[the study of adsorption in BEEF-vdW (on RPBE's structures)] MgPd2Ga (P4/mmm), (110) surface: BEEF-vdW ensemble spread of the H* binding energy = 0.09 eV, Bayesian error estimate for the CO adsorption energy (BEEF-vdW) = 0.16 eV, σ_BEEF-vdW(ΔE_ads(H) − ΔE_ads(CO)) = 0.11 eV
[the study of adsorption in BEEF-vdW (on RPBE's structures)] Rh2As (Fm-3m), (110) surface, slab: large: BEEF-vdW ensemble spread of the H* binding energy = 0.09 eV, BEEF-vdW ensemble spread of the S* binding energy = 0.14 eV, BEEF-vdW error estimate for the adsorption energy of hydrogen relative to that of sulfur = 0.08 eV
[the study of adsorption in BEEF-vdW (on RPBE's structures)] (001) tetragonal Ti7TaAu8 surface (P4mm, no. 99), slab: large: BEEF-vdW ensemble spread of the H* binding energy = 0.10 eV, Bayesian error estimate for the OH adsorption energy (BEEF-vdW) = 0.18 eV, σ_BEEF-vdW(ΔE_ads(H) − ΔE_ads(OH)) = 0.21 eV
[the study of adsorption in BEEF-vdW (on RPBE's structures)] Nb4O5 (Cmmm), (010) surface, slab: large: BEEF-vdW ensemble spread of the H* binding energy = 0.18 eV
[the study of adsorption in BEEF-vdW (on RPBE's structures)] (01-117) rhombohedral Ag4ScSn3Te8 surface (R-3m, no. 166): BEEF-vdW ensemble spread of the H* binding energy = 0.09 eV, Bayesian error estimate for the CO adsorption energy (BEEF-vdW) = 0.17 eV, σ_BEEF-vdW(ΔE_ads(H) − ΔE_ads(CO)) = 0.20 eV
[the study of adsorption in BEEF-vdW (on RPBE's structures)] (100) monoclinic Co2OsGe2As4 surface (P2_1/c, no. 14), slab: large: BEEF-vdW ensemble spread of the H* binding energy = 0.11 eV, BEEF-vdW ensemble spread of the S* binding energy = 0.09 eV, BEEF-vdW error estimate for the adsorption energy of hydrogen relative to that of sulfur = 0.12 eV
[the study of adsorption in BEEF-vdW (on RPBE's structures)] MgPd2Sb (I4/mmm), (114) surface, slab: large: BEEF-vdW ensemble spread of the H* binding energy = 0.08 eV, Bayesian error estimate for the CO adsorption energy (BEEF-vdW) = 0.15 eV, σ_BEEF-vdW(ΔE_ads(H) − ΔE_ads(CO)) = 0.13 eV
[the study of adsorption in BEEF-vdW (on RPBE's structures)] (0001) hexagonal In4Hf9N6 surface (P-6m2, no. 187): BEEF-vdW ensemble spread of the H* binding energy = 0.10 eV
[the study of adsorption in BEEF-vdW (on RPBE's structures)] (0001) rhombohedral Ti5C4O2 surface (R-3m, no. 166), slab: large: BEEF-vdW ensemble spread of the H* binding energy = 0.17 eV
[the study of adsorption in BEEF-vdW (on RPBE's structures)] (100) tetragonal Ti4C3N surface (I4/mmm, no. 139), slab: large: BEEF-vdW ensemble spread of the H* binding energy = 0.11 eV
[the study of adsorption in BEEF-vdW (on RPBE's structures)] (210) monoclinic Ti3TaSi4 surface (Pm, no. 6), slab: large: BEEF-vdW ensemble spread of the H* binding energy = 0.06 eV
[the study of adsorption in BEEF-vdW (on RPBE's structures)] (110) cubic Pd8Zn3Al4Ge surface (Pm-3m, no. 221), slab: large: BEEF-vdW ensemble spread of the H* binding energy = 0.10 eV, Bayesian error estimate for the CO adsorption energy (BEEF-vdW) = 0.11 eV, σ_BEEF-vdW(ΔE_ads(H) − ΔE_ads(CO)) = 0.06 eV
[the study of adsorption in BEEF-vdW (on RPBE's structures)] (001) tetragonal Ti3Cd2Al surface (P4mm, no. 99), slab: large: BEEF-vdW ensemble spread of the H* binding energy = 0.11 eV, BEEF-vdW ensemble spread of the N* binding energy = 0.33 eV, BEEF-vdW error estimate for the adsorption energy of hydrogen relative to that of nitrogen = 0.27 eV
[the study of adsorption in BEEF-vdW (on RPBE's structures)] Fe2Sb (P4/nmm), (001) surface, slab: large: BEEF-vdW ensemble spread of the H* binding energy = 0.15 eV, BEEF-vdW ensemble spread of the Cl* binding energy = 0.12 eV, BEEF-vdW error estimate for the adsorption energy of hydrogen relative to that of chlorine = 0.13 eV
[the study of adsorption in BEEF-vdW (on RPBE's structures)] (11-1) monoclinic ScHf5S8 surface (C2/m, no. 12), slab: large: BEEF-vdW ensemble spread of the H* binding energy = 0.11 eV
[the study of adsorption in BEEF-vdW (on RPBE's structures)] (100) α-Pt12Si5 surface: BEEF-vdW ensemble spread of the H* binding energy = 0.09 eV, Bayesian error estimate for the CO adsorption energy (BEEF-vdW) = 0.18 eV, σ_BEEF-vdW(ΔE_ads(H) − ΔE_ads(CO)) = 0.11 eV